Simulation summary

crystal & system & method & remark & result \\
\hline
4H-SiC & Co_Si, 4H polytype, charge -1, spin 2, on the hexagonal site of Si, about Cs symmetry, nucleus: C with 3 Si at 1.84 to 1.86 Å and 1 Co at 1.98 Å, 1.98 Å from the atom with the most spin, mean of 3 alike & r2SCAN on HSE06 geometries & the ground state is unsure; in a test radical the isotropic part was over 25% off the all-electron value & isotropic ¹³C hyperfine coupling a 10.6 MHz; axial ¹³C hyperfine coupling b (A∥ = a + 2b) 4.29 MHz \\
diamond (C) & H_i–C_i complex, charge 0, spin 1/2, about Cs symmetry, nucleus: C with 3 C at 1.32 to 1.42 Å, part of the defect and with the most spin & DD-PBE0 on HSE06 geometries & - & isotropic ¹³C hyperfine coupling a 78.8 MHz; axial ¹³C hyperfine coupling b (A∥ = a + 2b) 79.0 MHz; net spin on the atom (in its Voronoi cell) 0.656 electrons \\